Simulation summary

rock salt strontium polonide(001) surface, 10.1 Å film by HISS+SOC → EA 2.23 eV
orthorhombic MoSSe (Pmmn), free-standing 2D crystal, 4 layers by TASK → EA 3.94 eV
cubic potassium hexafluoronickelate(IV) (Fm-3m), (110) face, 11.4 Å film by LDA → EA 6.47 eV
orthorhombic InAlAsSb(110) surface (Pmn2_1), 7.5 Å film by HSE → EA 3.60 eV